Crystal  System  Method  Remark  BE(Co 2p3/2) relative to the Fermi edge with single-line experimental calibration [eV]
Si-terminated bare CoSi2(111) surface (outermost trilayer Si-Co-Si)  surface Co atom (bonded to 7 Si, and to Br and Ti of the adsorbate; 0.3 Å below the adsorbate-free surface's top heavy atom) beside reacted TiBr4 (split into Br3Ti (on Co and Si) and Br (on Co and Si)), coverage 0.91 × 10¹⁴ cm⁻²  PBEsol ΔSCF on r2SCAN+rVV10 geometries  its lab check passed, but had no case like this; its calibration, in a metal, may not carry over; other products may be lower  778.49
bare (0001)-oriented cobalt surface  surface Co atom (bonded to 9 Co, and to Al of the adsorbate; level with the adsorbate-free surface's top heavy atom) beside intact adsorbed AlMe2Cl, coverage 1.19 × 10¹⁴ cm⁻²  RPBE ΔSCF on r2SCAN+rVV10 geometries  its lab check passed, but had no case like this; partly dissociated, with a bond stretched by over 18%; its calibration, in a metal, may not carry over; at best metastable, as a reacted form is lower; about the mean of a spin-split line  778.18